DFT results

Crystal  Space group  System  Functional  Remark  Result
triclinic Be$_{2}$SnGePAs$_{3}$  No. 1  at a pressure of 1 GPa  HSE06  -  maximum first-shell bond length around germanium 2.442 Å; volume change -1.264 %
Sn2Ge3Se5  Immm  -3% biaxial strain in the (001) plane  r2SCAN  -  maximum first-shell bond length around germanium 2.812 Å; lattice strain Δd/d$_{0}$ of the (001) planes 2.000 %
orthorhombic NiGe$_{2}$  No. 64  (010) biaxial strain, ε = -2%  r2SCAN  -  maximum first-shell bond length around germanium 3.099 Å; lattice strain Δd/d$_{0}$ of the (010) planes 1.490 %
Ba4Sr3MgGe4  Pm  +2.25% biaxial strain in the (001) plane  HSE06  -  maximum first-shell bond length around germanium 3.859 Å; lattice strain Δd/d$_{0}$ of the (001) planes -2.289 %
orthorhombic Ag$_{2}$GeS$_{3}$  No. 36  -  HSE06  -  maximum first-shell bond length around germanium 2.343 Å
monoclinic LaY$_{3}$Ge$_{2}$Mo$_{2}$O$_{16}$  No. 5  (010) biaxial strain, ε = +1.5%  r2SCAN  -  maximum first-shell bond length around germanium 1.800 Å; lattice strain Δd/d$_{0}$ of the (010) planes -1.225 %
orthorhombic ZrNb$_{2}$Ti$_{3}$Ge$_{2}$Si  No. 38  (010) biaxial strain, ε = +1.2%  r2SCAN  -  maximum first-shell bond length around germanium 2.814 Å; lattice strain Δd/d$_{0}$ of the (010) planes -0.823 %
CoPtIr2Ge2Si6  Pm  -3% biaxial strain in the (001) plane  r2SCAN  -  maximum first-shell bond length around germanium 3.169 Å; lattice strain Δd/d$_{0}$ of the (001) planes 4.866 %
Al4 Ge1 S10 Zr1  #38  +0.5% biaxial strain parallel to (100)  r2SCAN  -  maximum first-shell bond length around germanium 2.550 Å; lattice strain Δd/d$_{0}$ of the (100) planes -0.385 %
monoclinic La$_{2}$CoSiGe  No. 8  uniaxial [100] strain of -0.8%  r2SCAN  -  maximum first-shell bond length around germanium 2.582 Å
monoclinic PbGe$_{2}$Cl$_{6}$  No. 12  uniaxial [100] strain of -3%  r²SCAN+rVV10  -  maximum first-shell bond length around germanium 2.363 Å
orthorhombic PdGe$_{2}$  No. 64  uniaxial [001] strain of +1.5%  r2SCAN  -  maximum first-shell bond length around germanium 2.670 Å; mean strain normal to the load axis -0.487 %
monoclinic Cu$_{4}$SiGeTe$_{6}$  No. 8  (100) biaxial strain, ε = -2.4%  r2SCAN  -  maximum first-shell bond length around germanium 2.745 Å; lattice strain Δd/d$_{0}$ of the (100) planes 1.626 %
TiPdGe  Pnma  -0.5% biaxial strain in the (100) plane  r2SCAN  -  maximum first-shell bond length around germanium 2.795 Å; lattice strain Δd/d$_{0}$ of the (100) planes 0.511 %
monoclinic Ti$_{2}$SiGe  No. 12  (100) biaxial strain, ε = -0.5%  r2SCAN  -  maximum first-shell bond length around germanium 3.128 Å
monoclinic Si$_{2}$GeC$_{3}$  No. 8  (100) biaxial strain, ε = -1.6%  r2SCAN  -  maximum first-shell bond length around germanium 1.977 Å; lattice strain Δd/d$_{0}$ of the (100) planes 0.311 %
trigonal Ge$_{6}$SSe$_{3}$Te$_{2}$  No. 156  -  HSE06  doubtful: the result may have an error that comes from the set-up or the analysis  maximum first-shell bond length around germanium 3.128 Å
orthorhombic GeH$_{3}$Cl  No. 36  at a pressure of 4 GPa  HSE06+D3  -  maximum first-shell bond length around germanium 1.505 Å; volume change -24.07 %
orthorhombic Sn$_{3}$Pb$_{3}$C$_{4}$Ge$_{2}$  No. 25  uniaxial [100] strain of -3%  r2SCAN  -  maximum first-shell bond length around germanium 2.695 Å; mean strain normal to the load axis 0.744 %
orthorhombic Sr$_{2}$Ca$_{2}$SiGe  No. 74  (001) biaxial strain, ε = -3%  HSE06  -  maximum first-shell bond length around germanium 3.184 Å; lattice strain Δd/d$_{0}$ of the (001) planes 2.389 %
Ag2Sn2SiGeSe8  C2  -3% biaxial strain in the (010) plane  r2SCAN  -  maximum first-shell bond length around germanium 2.377 Å; lattice strain Δd/d$_{0}$ of the (010) planes 4.287 %
monoclinic Ge$_{3}$As$_{2}$Sb  No. 12  (001) biaxial strain, ε = -1.5%  HSE06+D3  -  maximum first-shell bond length around germanium 2.656 Å; lattice strain Δd/d$_{0}$ of the (001) planes -0.078 %
orthorhombic Hf$_{2}$TiNi$_{4}$Ge$_{4}$  No. 71  uniaxial [010] strain of +1.6%  r2SCAN  -  maximum first-shell bond length around germanium 2.833 Å; mean strain normal to the load axis -0.415 %
orthorhombic Bi$_{2}$GeO$_{5}$  No. 36  -  r2SCAN  -  maximum first-shell bond length around germanium 1.801 Å
Ti2Pd3NiGe3  Amm2  -  r2SCAN  -  maximum first-shell bond length around germanium 2.835 Å
orthorhombic La$_{3}$Rh$_{4}$Ge$_{4}$  No. 71  -  r2SCAN  -  maximum first-shell bond length around germanium 2.507 Å
orthorhombic PdGeS  No. 29  (010) biaxial strain, ε = +1.5%  HSE06  -  maximum first-shell bond length around germanium 2.499 Å; lattice strain Δd/d$_{0}$ of the (010) planes -0.714 %
monoclinic GeSi$_{7}$  No. 8  (010) biaxial strain, ε = +0.8%  r2SCAN  -  maximum first-shell bond length around germanium 2.415 Å; lattice strain Δd/d$_{0}$ of the (010) planes -0.354 %
Nb2Sn3Ge  Fdd2  +2.4% uniaxial strain along [001]  r2SCAN  -  maximum first-shell bond length around germanium 2.874 Å; mean strain normal to the load axis -0.858 %
monoclinic Sn$_{2}$Ge$_{2}$SeTe$_{3}$  No. 6  uniaxial [010] strain of +0.8%  r²SCAN+rVV10  -  maximum first-shell bond length around germanium 2.802 Å; mean strain normal to the load axis -0.353 %
orthorhombic SnGe$_{3}$Te$_{4}$  No. 47  -  r2SCAN  -  maximum first-shell bond length around germanium 3.056 Å
orthorhombic Y$_{2}$CuGe$_{6}$  No. 38  uniaxial [010] strain of +1%  r2SCAN  -  maximum first-shell bond length around germanium 2.525 Å; mean strain normal to the load axis -0.218 %